LuInTe2 [R3m] by r2SCAN (remark: without LO-TO splitting) => highest zone-center phonon frequency 141 cm⁻¹